When (1,3-cyclohexadiene)(p-cymene)ruthenium adsorbed on bare TiN(100) surface (1.16 nm² supercell) is calculated with r2SCAN+rVV10 (remark: crowded by its periodic images; the adsorbed molecule has a nearly broken bond), the adsorption-induced dipole moment per cell, positive if its positive end points away from the surface is -0.15 e Å, the work function change upon adsorption is 0.22 eV and the zero-point correction to the adsorption energy, ΔE_ZPE is -0.04 eV.
When the reaction Cl* + MoO2Cl2 → MoO2Cl3* (bound by one of its O in the place of that Cl) on chlorinated m-HfO2(-111) (2.3 terminal Cl/nm², 6.9 bridging Cl/nm²) (1.31 nm² supercell) is calculated with r2SCAN+rVV10 (remark: includes the strain of a crowded layer), the Mo–Cl separation at the saddle point for the bond that forms is 2.75 Å, the O–Hf separation at the saddle point for the bond that forms is 2.85 Å, the Cl–Hf separation at the saddle point for the bond that breaks is 2.62 Å, the minimum possible magnitude of the transition state's imaginary frequency is 64 cm-1 and the zero-point energy correction to the transition-state energy relative to the separated reactants is 0.02 eV.
We ran transition-state theory on ωB97M-V//r2SCAN+rVV10 on the reaction O-H* + GaCl3 → O-GaCl2* + HCl at a full inhibitor layer of (dimethylamino)trimethylsilane (bound by SiMe3(NMe2) + H* → SiC3H9* + C2H7N; 2.8 per nm²) on amorphous SiO2 with 4.1 OH per nm² (1.45 nm² cell, gas at 10 Pa) (remark: not checked against measurements; includes a rearrangement of the surface; one patch of a glass that a learned potential made; the slab has a lower form; with estimated vibrations) and found that its log10 of the net rate per site in s⁻¹ at 150 °C, ignoring competing reactions is -1.2, its log10 of the net rate per site in s⁻¹ at 250 °C, ignoring competing reactions is -1.1 and its log10 of the net rate per site in s⁻¹ at 350 °C, ignoring competing reactions is -1.1.
We ran r2SCAN+rVV10 on the reaction [C2H2N3]* + Ru(tmm)(CO)3 → [C2H2N3]Ru(tmm)(CO)2* + CO (Ru(tmm)(CO)3 = tricarbonyl(trimethylenemethane)ruthenium) at a full inhibitor layer of 1,2,4-triazole (bound by triazole → C2H2N3* + ½ H2; 5.4 per nm²), less one molecule per cell, on Cu(111) (clean surface) (1.48 nm² supercell) (remark: a spectator ligand has slipped on or left its metal; an unconfirmed saddle; its electronic state is in doubt) and found that its d_TS(Ru–N), reacting atoms is 2.21 Å and its d_TS(Ru–C), reacting atoms is 2.48 Å.
When the reaction HfCl4 → HfCl3* + Cl* at a full inhibitor layer of pinacolborane (bound by HBpin → BC6H12O2* + ½ H2; 2.7 per nm²), less one molecule per cell, on bare W(110) (1.48 nm² cell) is calculated with rev-vdW-DF2//r2SCAN+rVV10 (remark: not checked against measurements; the inhibitors move aside, over an unknown barrier), the TS energy relative to separated reactants is -2.50 eV, the activation barrier from the adsorbed state is 0.20 eV, the shift of the transition-state energy by the inhibitor, inhibited less uninhibited surface, each at its best site is 0.12 eV and the E(adsorbed products) − E(separated reactants) is -2.51 eV.
We ran transition-state theory on optB88-vdW//r2SCAN+rVV10 on MoOCl4 adsorbed on Ru(0001) with 1 ML of H in fcc hollow sites (1.01 nm² supercell) (remark: not checked against measurements; another reaction may be faster; crowded by its periodic images; the adsorbed molecule is an ion) and found that its Arrhenius E_des for intact molecular desorption at 250 °C is 0.87 eV, its log10 of the rate constant for non-dissociative desorption in s⁻¹ at 150 °C is 6.0, its log10 of the rate constant for non-dissociative desorption in s⁻¹ at 250 °C is 8.0, its log10 of the rate constant for non-dissociative desorption in s⁻¹ at 350 °C is 9.3 and its log10 of the rate constant for non-dissociative desorption in s⁻¹ at 450 °C is 10.2.